GeTe (R-3m, no. 166)
functional: r2SCAN+rVV10
V_zz at the Ge nucleus: -4.02 ×10²¹ V/m²
EFG asymmetry (Ge): 0.00
abs(C_Q) for Ge: 19.0 MHz
highest zero-field quadrupole resonance frequency of the Ge nuclei: 3.17 MHz
V_zz at the Te nucleus: -11.9 ×10²¹ V/m²
EFG asymmetry (Te): 0.00